Computed values

Calculations on the etch step (*O)3Si(OCH3) + HCl(g) → (*O)3SiCl + CH3OH(g) (HCl replacing OCH3) on α-cristobalite SiO2(101) with 4.9 OCH3 per nm² (A_cell = 1.63 nm²) with rev-vdW-DF2//r²SCAN+rVV10 (remark: r2SCAN+rVV10 missed its lab check on barriers) yield an activation barrier (from the adsorbed state) of 1.26 eV, a transition-state energy (relative to the separated reactants) of 0.92 eV, a reverse barrier (from the adsorbed products) of 0.99 eV and an overall barrier (largest rise from any state to a later one, desorption included) of 1.26 eV.